compound & space group & theory & share of S p in the states at the Fermi level [%] \\
\hline
2H-NbS2 & - & r2SCAN & 18 \\
hexagonal Nb3S7 & P-6 & r2SCAN & 60 \\
orthorhombic Cs2Cu3S4 & Fmmm & r2SCAN & 59 \\
K3Sc4S8 & R-3m & r2SCAN & 94 \\
monoclinic Cs4Sc5S10 & C2/m & r2SCAN & 94 \\